According to r²SCAN+rVV10, Y_W–H_ad complex in free-standing monolayer 2H-WS2 has a favoured charge state q for EF in the middle of the gap of -1 e.

At the rev-vdW-DF2 level, Mn adatom on free-standing monolayer 2H-MoS2 shows a favoured charge state q for EF in the middle of the gap of 1 e.